{"compound": "TaZrTe3S", "space_group": "Pm", "method": "PBE+D3(BJ)", "average distance d_avg from S to the 3 nearest atoms [angstrom]": 2.494, "average distance d_avg from Te to the 3 nearest atoms [angstrom]": 2.846}
{"compound": "Bi2SeS2", "space_group": "Pnma", "method": "DFT-PBEsol", "average distance d_avg from S to the 3 nearest atoms [angstrom]": 2.806}
{"compound": "Bi3SbSe2STe3", "space_group": "Cm", "method": "PBE+D3(BJ)", "average distance d_avg from S to the 3 nearest atoms [angstrom]": 2.741, "average distance d_avg from Se to the 3 nearest atoms [angstrom]": 2.873}
{"compound": "NbSnSeS3", "space_group": "Pm", "method": "PBE+D3(BJ)", "average distance d_avg from S to the 3 nearest atoms [angstrom]": 2.547, "average distance d_avg from Se to the 3 nearest atoms [angstrom]": 2.676}